[r2SCAN] amorphous oxide with a metal composition of In:Ga:Zn = 5:1:3, Ga atom (bonded to 5 O; to 4 O without the defect; 2.76 Å from the defect) at interstitial H (charge -1; as a hydroxyl; nearest metals Zn at 2.3 Å, In at 2.6 Å, Ga at 2.8 Å, In at 2.9 Å and Zn at 3.0 Å) (remark: not checked against measurements; a learned potential made the glass; it may ionize in a larger cell; metals trap two of the electrons, and in HSE06 such forms are almost never as stable as charge +1; without the cell's charged background, about 0.2 eV higher per unit of positive charge; with the core hole its sign may differ): initial-state Ga 1s core-level shift (CLS) from the mean Ga binding energy in the defect-free film = -0.29 eV, initial-state Ga 1s core-level binding energy shift relative to the same atom in the defect-free structure = -0.40 eV
[PBEsol on HSE06 geometries] theta-Al2O3 (C2/m), Hf on Al's site next to Hf on Al's site, charge +1, spin 1/2, on the Al site with 6 O at a mean 1.93 Å and the Al site with 6 O at a mean 1.93 Å, about Cs symmetry, nucleus: O with 1 Al at 1.74 Å and 2 Hf at 2.07 Å, 2.07 Å from the atom with the most spin: ¹⁷O hyperfine coupling (A_xx + A_yy + A_zz)/3 = 3.92 MHz, ¹⁷O dipolar hyperfine coupling T (A∥ = a_iso + 2T) = -7.71 MHz, ¹⁷O quadrupolar coupling constant C_Q = -1.43 MHz, spin density integrated over the atom's Voronoi cell = 0.087 electrons
[HSE06 on r2SCAN geometries] amorphous In-Zn oxide (In:Zn = 1:2), Zn atom (bonded to 3 O; to 4 O without the defect; 1.75 Å from the defect) at an O vacancy holding one H (charge -1; as H on metal; the missing O was bonded to 4 Zn; nearest metals Zn at 1.7 Å, Zn at 1.7 Å, Zn at 1.9 Å, Zn at 2.3 Å and Zn at 3.2 Å) (remark: such values missed their lab check; a learned potential made the glass; it may ionize in a larger cell; metals trap two of the electrons, and in HSE06 such forms are almost never as stable as charge +1): C_Q(⁶⁷Zn) = 12.4 MHz
[DD-r2SCAN] beta-Si3N4 (P63/m), C on Si's site next to Ge on Si's site, net spin 1 μB at charge -1 and 0 μB at charge -2: (2−/−) thermodynamic transition level above the valence band edge = 4.84 eV, (2−/−) thermodynamic transition level below the conduction band edge = 2.11 eV
[optB88-vdW//rev-vdW-DF2] CCCH2CHC(O)O + O → CCCH2CC(O)O + OH reaction with all species adsorbed on Ir(100) (remark: the same calculation in rev-vdW-DF2 missed its lab check): E_a relative to separately adsorbed reactants = 1.29 eV
[r2SCAN] amorphous In-Ga mixed oxide with a molar In-to-Ga ratio of 1:2, O atom (bonded to 2 In and 1 Ga; 3.30 Å from the defect) at an O vacancy (charge +2; the missing O was bonded to 2 In and 1 Ga; nearest metals Ga at 2.2 Å, In at 2.5 Å, Ga at 2.5 Å, In at 2.9 Å and In at 3.5 Å) (remark: not checked against measurements; a learned potential made the glass; without the cell's charged background, about 0.2 eV higher per unit of positive charge; with the core hole its sign may differ): initial-state O 1s core-level shift (CLS) from the mean O binding energy in the defect-free film = 0.32 eV, initial-state O 1s core-level binding energy shift relative to the same atom in the defect-free structure = 0.26 eV
[ωB97M-V//ωB97X-D3(BJ)] gas-phase dissociative electron attachment e⁻ + TaCl3(OiPr)2 → TaCl3(OiPr)⁻ + OiPr (remark: not checked against measurements; spin-contaminated): minimum energy thermochemically required for the reaction at 0 K = 2.69 eV
[harmonic transition-state theory on r2SCAN+rVV10//rev-vdW-DF2] elementary step CH3* + * → CH2* + H* on NiAl(100) with Al termination (remark: the same calculation in rev-vdW-DF2 missed its lab check on barriers): 200 °C forward rate constant, log10(k/s⁻¹) = -0.9, 300 °C forward rate constant, log10(k/s⁻¹) = 1.4, 400 °C forward rate constant, log10(k/s⁻¹) = 2.9, log10 of the reverse rate constant in s⁻¹ at 300 °C, per site at unit coverages = -0.1
[r2SCAN+rVV10//rev-vdW-DF2] the reaction Cu(P(CH3)3)(acac)* → Cu(P(CH3)3)* + acac* on Al-terminated θ-CuAl2(001) precovered with 8.2 O per nm², 1.83 nm² cell, acac: acetylacetonate (remark: the same calculation in rev-vdW-DF2 missed its lab check on clean surfaces' barriers; the layer has a lower arrangement that the search missed; the saddle has no imaginary mode on a rigid slab; the surface itself rearranges; counts from the reactant's rearranged layer; the search may have missed a lower arrangement of the layer; any barrier to entering the layer is left out; the saddle is mainly another motion than the bond's breaking): transition-state energy relative to the gas-phase reactant = -4.25 eV
[r2SCAN] Ti diffusion along the symmetrical [1-10] tilt boundary (Σ = 3, (111) boundary plane) in body-centred cubic W (remark: this method missed its lab check): segregation energy relative to the most stable site in bulk W (negative = favourable) = 0.07 eV
[LAK on r2SCAN geometries] amorphous In-Ga mixed oxide with a molar In-to-Ga ratio of 1:5, Ga atom (bonded to 4 O; 3.61 Å from the defect) at an O vacancy holding one H (charge -1; as H on metal; the missing O was bonded to 1 In and 2 Ga; nearest metals Ga at 1.3 Å, Ga at 1.8 Å, In at 2.4 Å, Ga at 3.1 Å and Ga at 3.6 Å) (remark: such values missed their lab check; a learned potential made the glass; the structure isn't a minimum in HSE06; it may ionize in a larger cell; metals trap two of the electrons, and in HSE06 such forms are almost never as stable as charge +1): ⁷¹Ga quadrupole coupling constant (C_Q) = 11.9 MHz
[HSE06] β-Ga2O3, O self-interstitial next to an In dopant on a Ga site, charge -1, spin 1/2, on the Ga site with 6 O at a mean 2.00 Å, about C1 symmetry, nucleus: O with 2 Ga at 1.85 to 1.86 Å and 1 In at 2.11 Å, 2.16 Å from the atom with the most spin (remark: this charge is never the stable one): ¹⁷O hyperfine coupling (A_xx + A_yy + A_zz)/3 = -41.4 MHz, ¹⁷O dipolar hyperfine coupling T (A∥ = a_iso + 2T) = -34.7 MHz, ¹⁷O quadrupolar coupling constant C_Q = -2.31 MHz, quadrupole asymmetry parameter = 0.41, spin density integrated over the atom's Voronoi cell = 0.189 electrons, N_s↑ − N_s↓ in the atom's PAW sphere = 0.006 electrons